ZrGe2SiO8 (Cmmm), +0.8% biaxial strain in the (001) plane; rigid-ion Morse (force field); energy relative to the unstrained cell: 2.013 meV/atom; mean in-plane stress, positive in tension: 3.977 GPa
tetragonal HfZr4N5 (I4/m), biaxially strained by +1.2% in the (100) plane; revPBE; density of states within about 0.2 eV of the Fermi level: 0.350 states/eV per atom; energy relative to the unstrained cell: 5.202 meV/atom; mean in-plane stress, positive in tension: 5.623 GPa
orthorhombic CSi7 (Amm2); LAK; density of states within about 0.2 eV of the Fermi level: 0.031 states/eV per atom
orthorhombic NbTiSe4 (Pmn2_1); PW91 (remark: doubtful); density of states within about 0.4 eV of the Fermi level: 0.541 states/eV per atom
GaB3N3P (P3m1); GFN1-xTB (tight binding); volume: 11.8 Å³ per atom
monoclinic HfZrSn2S8 (Pm), biaxially strained by +2% in the (001) plane; HSE06+D3(BJ)-ATM; calculated band gap: 1.74 eV
rhombohedral CsCdCl3 (R3m), keeping the CsGeCl3 lattice; LDA; elastic Debye temperature: 231.0 K
hexagonal WVS2Se2 (P-6m2); LDA (remark: doubtful: it includes the strain energy of another functional's geometry); formation energy: -0.87 eV per atom
4H-Ag; LAK; density of states within about 0.2 eV of the Fermi level: 0.277 states/eV per atom; mean Fermi velocity: 14.22 10⁵ m/s
GaAlBN3 (P3m1), at 2.5 GPa; PET-MAD-S 1.6 (machine-learned potential); volume: 9.1 Å³ per atom
BaMoP2O8 (C2/m), +2% biaxial strain in the (001) plane, other dimensions held; PBEsol; mean distance to the nearest neighbour: 1.687 Å; shortest distance from P to its first shell of neighbours: 1.521 Å; longest distance from P to its first shell of neighbours: 1.568 Å
cubic LaPbAlNbO6 (F-43m), biaxially strained by -1.5% in the (001) plane; r2SCAN; density of states within about 0.2 eV of the Fermi level: 0.509 states/eV per atom; energy relative to the unstrained cell: 4.973 meV/atom; mean in-plane stress, positive in tension: -4.667 GPa
LiNbO3-type ZnSnO3 (R3c), -2% uniaxial strain along [11-20]; PBEsol; hole mass (harmonic mean over directions): 2.000 m_e; energy relative to the unstrained cell: 3.216 meV/atom; uniaxial stress, positive in tension: -4.336 GPa
monoclinic FeNi3B4 (Pm), [010]–[001] shear strain: +1.8%; PBEsol; density of states at the Fermi level: 0.428 states/eV per atom; spin polarisation near the Fermi level: -8.38 %; largest spin moment on one atom: 0.577 μB; energy relative to the unstrained cell: 1.259 meV/atom; shear stress: 2.872 GPa
orthorhombic AuCuSn2 (Imm2), -1.5% [010] uniaxial strain, lateral dimensions fixed; PBEsol; density of states within about 0.2 eV of the Fermi level: 0.303 states/eV per atom; energy relative to the unstrained cell: 2.798 meV/atom; uniaxial stress, positive in tension: -2.760 GPa
B2 ZrPd (Pm-3m); r2SCAN; density: 8.816 g/cm³; mean distance to the nearest neighbour: 2.892 Å; lattice constant a: 3.339 Å; mean distance from the Zr site to its 8 nearest neighbours: 2.892 Å